DFT results

RPBE on r2SCAN geometries predicts that Mo on Ta's site in Ta2AlC (P63/mmc) (remark: not checked against measurements) has a solution energy of Mo relative to bulk Mo and bulk Ta of 0.76 eV.
RPBE on r2SCAN geometries predicts that interstitial Pd in amorphous Ta50N32O18 (relaxed from the largest voids, mean over sites) (remark: not checked against measurements; a learned potential made the glass; the glass settled further at some sites) has an E_sol (ref. bulk Pd) of 1.13 eV.
PBEsol on r2SCAN geometries gives substitutional Sb on the Al site in PtAl2 (Fm-3m) (rich limits set by the pure elements or spontaneous vacancies, ignoring other compounds) (remark: not checked against measurements) a solution energy of Sb under Pt-rich conditions, relative to bulk Sb of -0.41 eV and a solution energy of Sb under Al-rich conditions, relative to bulk Sb of 0.88 eV.
PBEsol on r2SCAN geometries gives an extra Pt atom in amorphous Ta36Si14N50 (relaxed from the largest voids, mean over sites) (remark: not checked against measurements; a learned potential made the glass; the glass settled further at some sites; an estimate, as the glass settled further at some sites) an E_sol (ref. bulk Pt) of 0.22 eV.
optB86b-vdW on r2SCAN geometries gives substitutional Ga on the Ni site in Ni3Si (Pm-3m) (rich limits set by the pure elements or spontaneous vacancies, ignoring other compounds) (remark: not checked against measurements) a solution energy of Ga under Ni-rich conditions, relative to bulk Ga of 0.19 eV and a solution energy of Ga under Si-rich conditions, relative to bulk Ga of -0.41 eV.
RPBE on r2SCAN geometries predicts that substitutional K on the Si site in TiSi2 (Fddd) (rich limits set by the pure elements or spontaneous vacancies, ignoring other compounds) (remark: not checked against measurements) has a solution energy of K under Ti-rich conditions, relative to bulk K of 4.92 eV and a solution energy of K under Si-rich conditions, relative to bulk K of 5.70 eV.
DD-PBE0 on r2SCAN geometries predicts that interstitial Au in amorphous InGaZnO4 (charge +2, Fermi level at mid-gap, mean over cells' lowest sites) (remark: not checked against measurements; a learned potential made the glass; charge or spin leaves the guest in some cells; an electronic state is unsure) has a solution energy (atomic Au reference) of -1.88 eV.
r²SCAN predicts that H at a vacancy trap on the N sublattice of Ta4N5 (I4/m) (the lowest of the inequivalent N sites, H next to 5 Ta, including the vacancy's formation, H taken from H2 gas, removed N referred to the pure element) (remark: not checked against measurements) has a heat of solution without zero-point correction of 2.56 eV and a zero-point-corrected energy of solution ΔE_sol of 2.59 eV.
RPBE on r2SCAN geometries gives Cd on Ru's site in RuSi (Pm-3m) (remark: not checked against measurements; may not be converged with the cell's size) a solution energy of Cd relative to bulk Cd and bulk Ru of 4.68 eV.
r²SCAN predicts that an Os interstitial defect in CoSi2 (Fm-3m) (remark: not checked against measurements) has a dissolution energy of Os, referenced to bulk Os of 0.40 eV.
PBEsol on r2SCAN geometries predicts that an excess Sr atom in a SiC:H dielectric with 42% H (charge 0, mean over cells' lowest sites) (remark: not checked against measurements; the glass is a bond-switching model) has an E_sol (ref. bulk Sr) of -0.20 eV and a solution energy (atomic Sr reference) of -2.01 eV.
HSE06 on r2SCAN geometries gives an extra W atom in OSG (SiCOH) in which one quarter of the bridges are CH2 (charge +2, Fermi level at mid-gap, mean over cells' lowest sites) (remark: not checked against measurements; the glass is a bond-switching model) a solution energy (atomic W reference) of -0.30 eV.
r2SCAN+rVV10 on rescaled r2SCAN geometries gives F at a vacancy trap on the Nb sublattice of Nb2N (P-31m) (F next to 3 Nb and 3 N, including the vacancy's formation, F taken from HF with release of H2, removed Nb referred to the pure element) (remark: not checked against measurements) a heat of solution without zero-point correction of 2.57 eV and a zero-point-corrected dissolution energy (zero-point term from r²SCAN) of 2.52 eV.
r²SCAN predicts that Cl trapped at a vacancy in Ag (Fm-3m) (Cl next to 12 Ag, including the vacancy's formation, Cl taken from Cl2 gas) (remark: not checked against measurements) has a heat of solution without zero-point correction of -0.03 eV and a zero-point-corrected energy of solution ΔE_sol of -0.02 eV.
optB86b-vdW on r2SCAN geometries predicts that substitutional Rh on the Si site in MoSi2 (I4/mmm) (rich limits set by the pure elements or spontaneous vacancies, ignoring other compounds) (remark: not checked against measurements; may not be converged with the cell's size) has a solution energy of Rh under Mo-rich conditions, relative to bulk Rh of 1.76 eV and a solution energy of Rh under Si-rich conditions, relative to bulk Rh of 2.45 eV.
PBEsol on r2SCAN geometries predicts that a Ti interstitial defect in V2N (P-31m) (remark: not checked against measurements; it pushes an atom of V off its site) has a dissolution energy of Ti, referenced to bulk Ti of 4.69 eV.
r2SCAN+rVV10 on r2SCAN geometries predicts that interstitial Zr in amorphous HfO2 (charge 0, mean over cells' lowest sites) (remark: not checked against measurements; a learned potential made the glass; charge or spin leaves the guest in some cells; the glass settled further in some cells) has an E_sol (ref. bulk Zr) of 0.75 eV and a solution energy (atomic Zr reference) of -5.21 eV.
PBEsol on rescaled r2SCAN geometries predicts that interstitial Cl in Hf (P63/mmc) (most stable site, Cl next to 6 Hf, Cl taken from Cl2 gas) (remark: not checked against measurements) has a heat of solution without zero-point correction of -0.74 eV and a zero-point-corrected dissolution energy (zero-point term from r²SCAN) of -0.69 eV.
r2SCAN+rVV10 on r2SCAN geometries gives interstitial Ga in amorphous La2O3 (charge +1, Fermi level at mid-gap, mean over cells' lowest sites) (remark: not checked against measurements; a learned potential made the glass; the glass settled further in some cells; charge or spin leaves the guest in some cells) an E_sol (ref. bulk Ga) of -0.20 eV and a solution energy (atomic Ga reference) of -3.23 eV.
DD-PBE0 on r2SCAN geometries gives interstitial Ni in amorphous Nb2O5 (charge +3, Fermi level at mid-gap, mean over cells' lowest sites) (remark: not checked against measurements; a learned potential made the glass) a solution energy (atomic Ni reference) of -5.08 eV.
PBEsol on r2SCAN geometries predicts that Sc on Si's site in TaSi2 (P6222) (rich limits set by the pure elements or spontaneous vacancies, ignoring other compounds) (remark: not checked against measurements) has a solution energy of Sc under Ta-rich conditions, relative to bulk Sc of 0.63 eV and a solution energy of Sc under Si-rich conditions, relative to bulk Sc of 1.50 eV.
optB86b-vdW on r2SCAN geometries gives Sb on Al's site in Al (Fm-3m) (remark: not checked against measurements) a dissolution energy of Sb, referenced to bulk Sb of 1.14 eV.
RPBE on r2SCAN geometries gives substitutional Ir on the N site in TiN (Fm-3m) (remark: not checked against measurements) a solution energy of Ir relative to bulk Ir and N2 of 6.83 eV.
optB86b-vdW on r2SCAN geometries predicts that substitutional La on the Ta site in TaN (P-62m) (the lowest of the inequivalent sites) (remark: not checked against measurements; may not be converged with the cell's size) has a solution energy of La relative to bulk La and bulk Ta of 1.68 eV.
PBEsol on r2SCAN geometries predicts that substitutional Cd on the Ti site in TiC (Fm-3m) (rich limits set by the pure elements or spontaneous vacancies, ignoring other compounds) (remark: not checked against measurements) has a solution energy of Cd under Ti-rich conditions, relative to bulk Cd of 6.72 eV and a solution energy of Cd under C-rich conditions, relative to bulk Cd of 6.05 eV.
r2SCAN+rVV10 on rescaled r2SCAN geometries gives C at a vacancy trap on the B sublattice of TiB2 (P6/mmm) (C next to 3 B, including the vacancy's formation, C taken from CH4 with release of H2, removed B referred to the pure element) (remark: not checked against measurements) a heat of solution without zero-point correction of 2.72 eV and a zero-point-corrected dissolution energy (zero-point term from r²SCAN) of 2.16 eV.
PBEsol on r2SCAN geometries predicts that substitutional Os on the Al site in Ru2Al3 (I4/mmm) (the lowest of the inequivalent sites, rich limits set by the pure elements or spontaneous vacancies, ignoring other compounds) (remark: not checked against measurements) has a solution energy of Os under Ru-rich conditions, relative to bulk Os of 1.46 eV and a solution energy of Os under Al-rich conditions, relative to bulk Os of 2.58 eV.
PBEsol on r2SCAN geometries predicts that substitutional Co on the Hf site in HfC (Fm-3m) (remark: not checked against measurements) has a solution energy of Co relative to bulk Co and bulk Hf of 5.56 eV.
PBEsol on r2SCAN geometries predicts that W on Ir's site in IrAl (Pm-3m) (remark: not checked against measurements; may not be converged with the cell's size) has a solution energy of W relative to bulk W and bulk Ir of 2.01 eV.
r²SCAN predicts that an extra Ir atom in amorphous SiOCN with 11% H (charge 0, mean over cells' lowest sites) (remark: not checked against measurements; the glass is a bond-switching model) has an E_sol (ref. bulk Ir) of 2.64 eV and a solution energy (atomic Ir reference) of -4.47 eV.
PBEsol on r2SCAN geometries gives Au dissolved interstitially in amorphous silicon nitride SiN:H with 20% H (charge +1, Fermi level at mid-gap, mean over cells' lowest sites) (remark: not checked against measurements; the glass is a bond-switching model; the guest binds to a flaw of the glass in some cells; this method may prefer other sites) an E_sol (ref. bulk Au) of 1.34 eV and a solution energy (atomic Au reference) of -2.39 eV.
PBEsol on r2SCAN geometries predicts that Ga on Al's site in Ti2AlN (P63/mmc) (remark: not checked against measurements) has a solution energy of Ga relative to bulk Ga and bulk Al of -0.19 eV.